Calculated properties

Q: What does r²SCAN give for Th2Co3Ga in P63/mmc, hexagonal?
A: The net magnetization is 0.08 Bohr magnetons per atom.

Q: What does NEVPT2 give for CsRb2Sc2AlF12 in P-1, triclinic?
A: The ⁴A2→⁴T2 transition energy of Cr³⁺ is 1.72 eV and the E(⁴T_1(F)) of Cr³⁺ is 2.84 eV.

Task: estimate the r2SCAN+U result for a (10-1) slab of BaMn3(P2O7)2 in P21/c, monoclinic.
Answer: γ_surf 0.78 J m⁻²

Task: estimate the r2SCAN+U result for Ca2FeScO6 in P21/c.
Answer: signed distance to the hull of all other phases (positive above) 25 meV/atom

Task: estimate the r²SCAN result for HfZrO4 in P21/c, monoclinic.
Answer: high-frequency dielectric constant 4.91, lowest optical phonon frequency at Γ 90 cm-1 and wavenumber of the highest vibrational mode at the Brillouin zone center with TO–LO splitting 786 cm-1

Q: What does r2SCAN+rVV10 give for Ca4BiO6 in R3?
A: The modulus of rigidity (G) is 17 GPa and the Young's modulus is 46 GPa.

Q: What does r²SCAN give for NiCuGe2 in Pmma, orthorhombic?
A: The modulus of rigidity (G) is 45 GPa and the Young's modulus is 120 GPa.

Task: estimate the r²SCAN result for BaLaTh2Sb3Te in P4/mmm, tetragonal.
Answer: net magnetization 0.00 Bohr magnetons per atom